First-principles data

formula & symmetry & system & method & remark & result & observed \\
\hline
Pb$_2$ZnCuO$_6$ & R3, rhombohedral & - & r2SCAN & doubtful & density of states within about 0.2 eV of the Fermi energy 0.313 states/eV per atom; maximum spin magnetic moment on a single atom 0.708 Bohr magnetons & - \\
LiAgO & P4/mmm, tetragonal & under an applied pressure of 2.5 GPa & PBE & - & density of states within about 0.2 eV of the Fermi energy 0.110 states/eV per atom & - \\
CoPd & P-6m2 & -1.5% uniaxial strain along [0001] & PBE & - & density of states within about 0.2 eV of the Fermi energy 1.052 states/eV per atom; mean magnitude of the group velocity on the Fermi surface 3.254 10⁵ m/s; spin polarization around the Fermi energy -74.76 %; maximum spin magnetic moment on a single atom 2.041 Bohr magnetons; elastic strain energy 2.718 meV per atom; axial stress under uniaxial loading (tensile positive) -4.359 GPa & unstrained CoPd (phase not stated): ordered moment = 2 μB (for Co, neutron diffraction) \\
MnAs & P6$_3$/mmc, hexagonal & initially wurtzite & PBE & not the ground state & density of states within about 0.2 eV of the Fermi energy 0.958 states/eV per atom; spin polarization around the Fermi energy -21.01 %; maximum spin magnetic moment on a single atom 3.104 Bohr magnetons & ordered moment = 3.5 μB (NiAs type, powder, for Mn, 130 K, magnetic form factor extrapolated to zero scattering vector, neutron diffraction) \\